monoclinic ZrO$_2$ in P2$_1$/c, complex formed by a Ta substitutional on Zr and an Y substitutional on Zr (Ta$_\text{Zr}$–Y$_\text{Zr}$), charge +1, spin 1/2, about C1 symmetry, nucleus: O with 1 Ta at 1.91 Å, 1 Zr at 2.22 Å and 1 Y at 2.23 Å, 2.86 Å from the atom with the most spin
functional: PBEsol on HSE06 geometries
isotropic ¹⁷O hyperfine coupling a: -3.76 MHz
axial ¹⁷O hyperfine coupling b (A∥ = a + 2b): -7.37 MHz
quadrupole coupling eQVzz/h of ¹⁷O: 0.67 MHz
net spin on the atom (in its Voronoi cell): 0.047 electrons

α-Al$_2$O$_3$ in R$\bar{3}$c, complex formed by a Ge substitutional on Al and a Zr substitutional on Al (Ge$_\text{Al}$–Zr$_\text{Al}$), charge -1, spin 1/2, about C3 symmetry, nucleus: O with 4 Al at 1.81 to 2.02 Å, 4.2 Å from the atom with the most spin, mean of 3 alike
functional: PBEsol on HSE06 geometries
isotropic ¹⁷O hyperfine coupling a: -5.16 MHz
axial ¹⁷O hyperfine coupling b (A∥ = a + 2b): -0.47 MHz
net spin on the atom (in its Voronoi cell): 0.003 electrons

low quartz (SiO$_2$), complex formed by an Al substitutional on Si and a Zr substitutional on Si (Al$_\text{Si}$–Zr$_\text{Si}$), charge 0, spin 1/2, about C1 symmetry, nucleus: O with 1 Si at 1.61 Å and 1 Al at 1.73 Å, 2.39 Å from the atom with the most spin
functional: PBEsol on HSE06 geometries
remark: HSE06, which gave the structure, may spread the hole too far
isotropic ¹⁷O hyperfine coupling a: -19.7 MHz
axial ¹⁷O hyperfine coupling b (A∥ = a + 2b): -44.2 MHz
quadrupole coupling eQVzz/h of ¹⁷O: 3.71 MHz
net spin on the atom (in its Voronoi cell): 0.279 electrons

baddeleyite-type HfO$_2$, Pb substitutional on Hf (Pb$_\text{Hf}$), charge +1, spin 1/2, about C1 symmetry, nucleus: O with 3 Hf at 2.04 to 2.16 Å, 2.72 Å from the atom with the most spin
functional: DD-PBE0 on HSE06 geometries
isotropic ¹⁷O hyperfine coupling a: -11.9 MHz
axial ¹⁷O hyperfine coupling b (A∥ = a + 2b): -13.4 MHz
quadrupole coupling eQVzz/h of ¹⁷O: -1.58 MHz
net spin on the atom (in its Voronoi cell): 0.078 electrons

HfSiO$_4$ in I4$_1$/amd, complex formed by Si on the Hf site and a Ti substitutional on Hf (Si$_\text{Hf}$–Ti$_\text{Hf}$), charge -1, spin 1/2, about Cs symmetry, nucleus: O with 1 Si at 1.63 Å, 1 Ti at 2.11 Å and 1 Hf at 2.23 Å, 2.11 Å from the atom with the most spin, mean of 2 alike
functional: PBEsol on HSE06 geometries
isotropic ¹⁷O hyperfine coupling a: 4.51 MHz
axial ¹⁷O hyperfine coupling b (A∥ = a + 2b): -0.47 MHz
quadrupole coupling eQVzz/h of ¹⁷O: -2.94 MHz
net spin on the atom (in its Voronoi cell): 0.000 electrons

MgO (magnesium oxide) in Fm$\bar{3}$m, complex formed by a Ti substitutional on Mg and a H interstitial (Ti$_\text{Mg}$–H$_\text{i}$), charge 0, spin 1/2, about Cs symmetry, nucleus: O with 5 Mg at 2.11 to 2.12 Å and 1 Ti at 2.18 Å, 2.18 Å from the atom with the most spin
functional: PBEsol on HSE06 geometries
isotropic ¹⁷O hyperfine coupling a: 2.32 MHz
axial ¹⁷O hyperfine coupling b (A∥ = a + 2b): -2.62 MHz
quadrupole coupling eQVzz/h of ¹⁷O: -0.72 MHz
net spin on the atom (in its Voronoi cell): 0.023 electrons

ZrSiO$_4$ in I4$_1$/amd, complex formed by a La substitutional on Zr and a La substitutional on Zr (La$_\text{Zr}$–La$_\text{Zr}$), charge +2, spin 2, about C2 symmetry, nucleus: O with 1 Si at 1.60 Å, 1 Zr at 2.15 Å and 1 La at 2.46 Å, 2.4 Å from the atom with the most spin, mean of 2 alike
functional: r2SCAN on HSE06 geometries
remark: the defect's images may have set the spin's place; in a test radical the isotropic part was over 25% off the all-electron value
isotropic ¹⁷O hyperfine coupling a: -3.21 MHz
axial ¹⁷O hyperfine coupling b (A∥ = a + 2b): -5.34 MHz

HfZrO$_4$ (hafnium zirconium oxide) in Pc, complex formed by a Sc substitutional on Hf and an Y substitutional on Hf (Sc$_\text{Hf}$–Y$_\text{Hf}$), polar orthorhombic phase, Hf and Zr in alternate (001) planes, charge -1, spin 1/2, about C1 symmetry, nucleus: O with 1 Sc at 2.05 Å, 1 Zr at 2.14 Å, 1 O at 2.33 Å and 1 Y at 2.43 Å, with the most spin
functional: HSE06 hybrid DFT
remark: this charge is never the stable one
isotropic ¹⁷O hyperfine coupling a: -50.4 MHz
axial ¹⁷O hyperfine coupling b (A∥ = a + 2b): -86.1 MHz
quadrupole coupling eQVzz/h of ¹⁷O: -9.60 MHz
field-gradient asymmetry η: 0.28
net spin on the atom (in its Voronoi cell): 0.556 electrons
net s spin on the atom (in its PAW sphere): 0.010 electrons

bixbyite In2O3 in Ia-3, N on O's site, charge +2, spin 1/2, about C1 symmetry, nucleus: O with 4 In at 2.16 to 2.23 Å, 2.71 Å from the atom with the most spin
functional: HSE06 hybrid DFT
isotropic ¹⁷O hyperfine coupling a: -15.5 MHz
axial ¹⁷O hyperfine coupling b (A∥ = a + 2b): -7.82 MHz
quadrupole coupling eQVzz/h of ¹⁷O: 1.51 MHz
field-gradient asymmetry η: 0.44
net spin on the atom (in its Voronoi cell): 0.044 electrons
net s spin on the atom (in its PAW sphere): 0.002 electrons

tetragonal SrTiO$_3$ in I4/mcm, Ni substitutional on Ti (Ni$_\text{Ti}$), charge -2, spin 1, about C4h symmetry, nucleus: O with 1 Ti at 1.82 Å, 1 Ni at 2.04 Å and 4 Sr at 2.70 to 2.76 Å, 2.04 Å from the atom with the most spin, mean of 6 alike
functional: PBEsol on HSE06 geometries
remark: some of the distortion may be the host's own
isotropic ¹⁷O hyperfine coupling a: -26.6 MHz
axial ¹⁷O hyperfine coupling b (A∥ = a + 2b): -5.67 MHz
quadrupole coupling eQVzz/h of ¹⁷O: -1.31 MHz
net spin on the atom (in its Voronoi cell): 0.066 electrons

beta-Ga$_2$O$_3$ in C2/m, complex formed by a Li substitutional on Ga and a Zr substitutional on Ga (Li$_\text{Ga}$–Zr$_\text{Ga}$), charge 0, spin 1/2, on the Ga site with 4 O at a mean 1.84 Å and the Ga site with 6 O at a mean 2.00 Å, about C1 symmetry, nucleus: O with 3 Ga at 1.85 to 2.00 Å, 2.49 Å from the atom with the most spin
functional: DD-PBE0 on HSE06 geometries
isotropic ¹⁷O hyperfine coupling a: -34.4 MHz
axial ¹⁷O hyperfine coupling b (A∥ = a + 2b): -22.6 MHz
quadrupole coupling eQVzz/h of ¹⁷O: 3.48 MHz
net spin on the atom (in its Voronoi cell): 0.127 electrons

rutile TiO$_2$, Ir substitutional on Ti (Ir$_\text{Ti}$), charge +1, spin 1, about D2h symmetry, nucleus: O with 3 Ti at 1.94 to 1.98 Å, 4.57 Å from the atom with the most spin, mean of 8 alike
functional: r2SCAN on HSE06 geometries
remark: in a test radical the isotropic part was over 25% off the all-electron value
isotropic ¹⁷O hyperfine coupling a: -0.37 MHz
axial ¹⁷O hyperfine coupling b (A∥ = a + 2b): -0.47 MHz

hexagonal La2O3 in P-3m1, F on O's site next to Sr on La's site, charge +1, spin 1/2, on the O site with 6 La at a mean 2.73 Å, about C1 symmetry, nucleus: O with 3 La at 2.34 to 2.49 Å and 1 Sr at 2.43 Å, 3.06 Å from the atom with the most spin
functional: PBEsol on HSE06 geometries
remark: a lower, rearranged state exists
isotropic ¹⁷O hyperfine coupling a: -4.42 MHz
axial ¹⁷O hyperfine coupling b (A∥ = a + 2b): -14.4 MHz
quadrupole coupling eQVzz/h of ¹⁷O: -2.07 MHz
net spin on the atom (in its Voronoi cell): 0.096 electrons

bixbyite Y$_2$O$_3$, complex formed by a Ge substitutional on Y and a vacancy on the O sublattice (Ge$_\text{Y}$–V$_\text{O}$), charge -2, spin 1/2, on the Y site with 6 O at a mean 2.28 Å, about C1 symmetry, nucleus: O with 3 Y at 2.15 to 2.23 Å, 3.29 Å from the atom with the most spin
functional: r2SCAN on HSE06 geometries
remark: in a test radical the isotropic part was over 25% off the all-electron value
isotropic ¹⁷O hyperfine coupling a: -18.2 MHz
axial ¹⁷O hyperfine coupling b (A∥ = a + 2b): -4.27 MHz

wurtzite ZnO in P6$_3$mc, complex formed by an Ag substitutional on Zn and a N substitutional on O (Ag$_\text{Zn}$–N$_\text{O}$), charge +3, spin 1/2, about Cs symmetry, nucleus: O with 4 Zn at 1.98 to 2.01 Å, 4.82 Å from the atom with the most spin
functional: PBEsol on HSE06 geometries
isotropic ¹⁷O hyperfine coupling a: 2.22 MHz
axial ¹⁷O hyperfine coupling b (A∥ = a + 2b): 0.92 MHz
quadrupole coupling eQVzz/h of ¹⁷O: 0.96 MHz
net spin on the atom (in its Voronoi cell): -0.006 electrons

beta-Si3N4 in P63/m, Mg on Si's site next to interstitial O, charge -1, spin 1/2, about Cs symmetry, nucleus: O with 1 N at 1.34 Å and 1 Mg at 2.25 Å, part of the defect and with the most spin
functional: DD-PBE0 on HSE06 geometries
isotropic ¹⁷O hyperfine coupling a: -39.5 MHz
axial ¹⁷O hyperfine coupling b (A∥ = a + 2b): -102 MHz
quadrupole coupling eQVzz/h of ¹⁷O: 16.7 MHz
net spin on the atom (in its Voronoi cell): 0.596 electrons